First-principles data

sulvanite-type copper vanadium telluride by an optimally tuned hybrid with spin-orbit coupling => calculated band gap 1.08 eV
Ca5CuO6 (C2/m) by r²SCAN+U => ρ_calc 3.81 g/cc, formation energy with respect to competing phases 79 meV atom⁻¹
MgZnS2 (Pna21), (100) surface by r2SCAN meta-GGA => surface energy per unit area 0.56 J m-2
LiCu2O2 (Pnma) by r²SCAN+rVV10 => net magnetic moment μ 0.00 μB per atom